{"compound": "the aqueous cleavage of the Al-N bond of Al(OH)F(H2O)-NHAl(OH)2(H2O) (a cluster model of AlN) by HF", "system": "3 further explicit waters, etchant at 1 mol/L, a path on which the metal first binds the new group", "method": "ωB97M-V/SMD//B3LYP-D4", "remark": "this method missed its lab check; includes the metal's uptake of water; the metal may hold too few waters; forms with a further bridge, which can be much lower, were left out", "G(reactant complex) − G(separated reactants) at 25 °C [kJ/mol]": -32.0, "first transition-state free energy referenced to the reactants at infinite separation (aluminum–fluorine bond formation, 25 °C) [kJ/mol]": 4.6, "G(intermediate) − G(separated reactants) at 25 °C (bond intact, new non-aqua ligand on the metal) [kJ/mol]": -57.7, "ΔG‡(TS2) with respect to the separated reactants for Al–N bond scission at 25 °C [kJ/mol]": -0.2, "free energy of the product complex with respect to the isolated reactants at 25 °C [kJ/mol]": -92.6}